Al2O3-capped fcc Ir(100) with a thin, melt-quenched cap, 51 atoms/nm² layer, averaged over 2 samples, 118 Å² surface cell
functional: r²SCAN
remark: not checked against measurements; a learned potential made the layer
fraction of reflected electrons with conserved in-plane wavevector: 0.49
fraction of electron reflection that is interband: 0.38

gaseous PCl2(OtBu), name: (tert-butoxy)dichlorophosphine
functional: ωB97M-V//ωB97X-D3(BJ)
ΔE for cation relaxation from the neutral equilibrium structure: -0.87 eV

SiO2(101) (α-cristobalite, 4.9 single silanols/nm²), band of the O-H stretch of OH bonded to Hf (the highest in wavenumber of 3 such; one mode per cell) at the reacting site before the step Hf-O-H* + SiH3(NiPr2) → Hf-O-SiH3* + HNiPr2 (earlier: HfCl4 binds at O-H and loses Cl as HCl, then H2O replaces the grafted group's Cl with OH, releasing HCl (three times)), lateral cell size 1.6 nm²
functional: GGA-PBEsol
average bond length for the stretching mode: 0.964 Å

the reaction Co(iPr-dad)2* → Co(iPr-dad)* + iPr-dad* on Si-terminated CoSi2(111), iPr-dad: 1,4-diisopropyl-1,4-diazabutadiene
functional: harmonic transition-state theory on optB88-vdW//rev-vdW-DF2
remark: the same calculation in rev-vdW-DF2 missed its lab check on barriers; DFT didn't follow the whole path
log10(k_f/s⁻¹) at 200 °C: 7.8
log10(k_f/s⁻¹) at 300 °C: 8.8
log10(k_f/s⁻¹) at 400 °C: 9.6
log10(k_rev/s⁻¹) at 300 °C, per site at unit coverages: -15.3
log10 γ at 300 °C, γ = reaction probability per gas-surface collision: 0.0

interstitial H near the interface of amorphous Al2O3 on amorphous InGa3Zn2O8, 1.3 Å into the amorphous InGa3Zn2O8 from interface 2, bonded to 1 O at charge +1, bonded to 1 Ga + 1 In at charge -1
functional: TASK
remark: one site in one model; one charge is only metastable; the same calculation in HSE06 missed its lab check
ε(+1/0) − E_VBM, a-InGa3Zn2O8: 4.75 eV

amorphous InGaZnO4, O atom (bonded to 2 In and 2 Zn; 3.93 Å from the defect) at an O vacancy (charge +2; the missing O was bonded to 2 Ga and 1 Zn; nearest metals Zn at 1.6 Å, Ga at 2.3 Å, Ga at 2.3 Å, Ga at 2.6 Å and Ga at 3.2 Å)
functional: HSE06 on r2SCAN geometries
remark: such values missed their lab check; a learned potential made the glass
C_Q (e²qQ/h) of ¹⁷O: 3.39 MHz

the gas-phase dissociative ionization e⁻ + ZnEtPh → ZnEt⁺ + Ph + 2 e⁻
functional: r2SCAN-D4//ωB97X-D3(BJ)
remark: not checked against measurements
thermodynamic energy threshold E_thr at 0 K: 10.31 eV

m-hafnium dioxide, Fe-on-Hf substitution (Fe(Hf)), charge 0, spin 2, about C1 symmetry, nucleus: O with 3 Hf at 2.09 to 2.19 Å and 1 Fe at 2.26 Å, 2.26 Å from the atom with the most spin
functional: PBEsol on HSE06 geometries
remark: the ground state is unsure
¹⁷O Fermi contact term: -10.8 MHz
anisotropic part b of the ¹⁷O hyperfine interaction (A∥ = a_iso + 2b): -3.05 MHz
electric quadrupole interaction constant eQV_zz/h of O-17: -1.41 MHz
net spin within the atom's Voronoi cell: 0.072 electrons

an O vacancy with added H near the interface of orthorhombic Hf0.5Zr0.5O2(100) on amorphous SiO2, 0.7 Å into the orthorhombic Hf0.5Zr0.5O2 from interface 1
functional: HSE06
remark: one site in one model; the passivant doesn't stay bonded at the defect; includes a wider rearrangement of the stack; its depth differs with its charge; not checked against measurements
passivation reaction energy (negative if exothermic) exchanging atoms with H2 molecules (Fermi level at mid-gap of orthorhombic Hf0.5Zr0.5O2): -1.11 eV

zinc blende aluminium arsenide, H interstitial (H(i)), ground-state configuration in each charge state
functional: HSE06
remark: it may have changed its form; not checked against measurements
formation energy shift for q = +1 at E_F = E_V under -2% in-plane biaxial strain on (001), energetically preferred orientation: 162 meV

single cobalt adatom on cobalt (0001) with tin on a quarter of the top-layer lattice sites
functional: RPBE
remark: the added element's arrangement is assumed
nearest-neighbor Co distance at the saddle point of the minimum-barrier hop: 2.15 Å
saddle-point height over the outermost atom of the clean surface, lowest-energy hopping path: 1.05 Å
q_Bader at the saddle point of the easiest hop: 0.07 e
magnitude of the adatom's Hirshfeld spin moment at the transition state of the lowest-barrier hop: 1.82 μ_B

*SiIN(CH3)2 → *N(CH3)2 + *SiI on the Si-terminated (112) facet of tetragonal-phase MoSi2
functional: RPBE//rev-vdW-DF2
intrinsic activation energy of the surface step, from the adsorbed reactant: 0.10 eV

gas-phase reaction Hf(CH3)2Cp2 + SiH3NHSiH3 → Hf(N(SiH3)2)(CH3)Cp2 + CH4, second reactant: a molecular model of an imide bridge; surface modeled: silicon nitride
functional: r2SCAN-D4//ωB97X-D3(BJ)
remark: not checked against measurements
enthalpy change of the reaction at 298 K: -123.1 kJ mol⁻¹

amorphous In-Ga-Zn oxide (In:Ga:Zn = 5:1:3), In atom (bonded to 6 O at 2.14 to 2.22 Å), defect-free, quenched sample 1
functional: r²SCAN
remark: such values missed their lab check, which had only other elements; a learned potential made the glass
¹¹⁵In nuclear quadrupole coupling constant (C_Q): 114 MHz
quadrupole asymmetry parameter η: 0.77

O segregant at the N-terminated Cu(111)/TiN(111) coincidence interface, Γ = 1/0.66 atoms/nm², 4:3 interface supercell, twisted by 30°, TiN lattice strained -2.4% and -2.4%
functional: r²SCAN
remark: this method missed its lab check; an idealized interface, with no sites tried inside the TiN
Rice-Wang change in work of separation per solute atom, solute on the TiN fracture surface (negative if embrittling): -0.38 eV
change in work of separation per unit area, solute on the TiN fracture surface: -0.09 J m-2

bare Au(111) surface, ordered monolayer of the thiol C12H26S (R-SH → RS* + ½ H2, R = dodecyl), 2-molecule cell, 5.49 molecules/nm²
functional: r2SCAN+rVV10 on rev-vdW-DF2 geometries
remark: not checked against measurements; without the metal adatoms that real thiolates bind; without the herringbone reconstruction
reaction energy per molecule relative to the uncoated surface and gas-phase molecules (negative = favorable): -1.43 eV

aqueous conversion of [Ni(NO3)2(H2O)4] (octahedral, triplet, ligand bound by 2 O) to [Ni(NO3)2(H2O)3] (octahedral, triplet, ligand bound by 3 O), balanced by liquid water; ligand, in any protonation state: nitrate
functional: PBE0-D3(BJ)/SMD//B3LYP-D4 with no outer waters
remark: not checked against measurements
change in standard Gibbs free energy at 25 °C: 2.7 kJ mol⁻¹

a-SiO2 with OH:Si = 1:6 (Si36O75H6 cell), reaction Si-O + HF → Si-F + H-O of one molecule with one Si-O bond, pre-reaction complex at a representative 1.62 Å Si–O bond, attacked Si coordinated by 4 O, leaving O by 2 Si at 142° to that bond
functional: r2SCAN+rVV10
remark: the glass is a bond-switching model
Si–O distance for the scissile bond (attacked to departing atom): 1.60 Å
interatomic distance from the attacked Si center to the F of the reacting molecule: 3.72 Å
distance d(F–H) between the molecule's F and the H being transferred: 0.98 Å
distance d(O–H) between the leaving and transferred atoms: 3.01 Å

amorphous phase of In-Ga-Zn-O with 2:1:2 cation stoichiometry, O atom (bonded to 3 In and 1 Zn; 2.89 Å from the defect) at an O vacancy holding two H (charge 0; as two H on metals; the missing O was bonded to 2 In and 2 Zn; nearest metals In at 2.2 Å, In at 2.2 Å, Zn at 2.6 Å, Zn at 3.1 Å and In at 3.7 Å)
functional: HSE06 on r2SCAN geometries
remark: such values missed their lab check; a learned potential made the glass
C_Q (e²qQ/h) of ¹⁷O: -3.54 MHz

gas-phase reaction YCp2(OSiMe3) → YCp2 + OSiMe3
functional: a collision-limit estimate on PBE0-D3(BJ)
remark: not checked against measurements
log10 of an upper bound on the high-pressure rate constant in s⁻¹ at 200 °C: -40.1
log10 of an upper bound on the high-pressure rate constant in s⁻¹ at 300 °C: -29.6
log10 of an upper bound on the high-pressure rate constant in s⁻¹ at 400 °C: -22.3

amorphous phase of In-Ga-Zn-O with 2:1:3 cation stoichiometry, O atom (bonded to 1 In, 1 Ga and 2 Zn; 3.31 Å from the defect) at interstitial H (charge -1; as H on metal; nearest metals In at 1.7 Å, Ga at 2.6 Å, Zn at 2.7 Å, Ga at 2.8 Å and Zn at 3.1 Å)
functional: r²SCAN
remark: not checked against measurements; a learned potential made the glass; usually not the lowest form at this charge; includes a lasting rearrangement of the glass; without the cell's charged background, about 0.2 eV higher per unit of positive charge; with the core hole its sign may differ
ΔE_B(O 1s, initial state) with respect to the pristine-film O average: 0.33 eV
O 1s binding energy shift without final-state effects, relative to the same atom in the absence of the defect: 0.22 eV

amorphous Ga-Zn-O with Ga:Zn = 1:1, Zn atom (neighbours O at 1.94, 2.01 and 2.35 Å; nearest metal Zn at 2.74 Å; 2.86 Å from the defect) with the most spin in its sphere at an O vacancy holding one H (charge 0; as H on metal; the missing O was bonded to 1 Ga and 3 Zn; nearest metals Ga at 1.9 Å, Zn at 2.4 Å, Zn at 2.6 Å, Ga at 2.8 Å and Zn at 2.9 Å)
functional: r²SCAN
remark: a learned potential made the glass; this form is never the stable one in HSE06
integrated s spin density within the atom's PAW sphere: 0.075 electrons
p-projected spin density integrated over the atomic PAW sphere: 0.053 electrons
local d spin magnetization in the PAW sphere: 0.004 electrons

polar orthorhombic Hf0.25Zr0.75O2 (S.G. 29, Pca21), 3.12% O site vacancies, uncompensated, no applied stress, one quasirandom Zr24Hf8O62 supercell, single-domain homogeneous reversal by way of the T phase (P4_2/nmc)
functional: GGA-PBEsol
remark: not checked against measurements
ΔE_sw (switching barrier): 52.5 meV per formula unit
relative energy of the reversed state (initial state = 0, dopants not redistributed): 0.6 meV per formula unit
half the switched polarization along c: 56.5 μC cm⁻²

a shorted capacitor of wurtzite Al0.67Sc0.33N (0001) between Pt(111) electrodes, 8 cation planes thick, ordered alloy with zigzag chains of the rarer cation, fcc Pt strained to fit the film, abrupt single-domain model, with Si in place of all the outermost cations at its top interface, polarized away from the top interface
functional: spin-polarized r2SCAN+rVV10 on geometries relaxed without spin
remark: the same calculation in HSE06 missed its lab check
electron Schottky barrier height with polarization pointing away from the interface: 1.74 eV
φ_Bn at the interface where P points from the film into the electrode: 2.11 eV
E_F − E_V at the interface that the polarisation points away from: 1.44 eV
Φ_p (P pointing toward the interface): 1.08 eV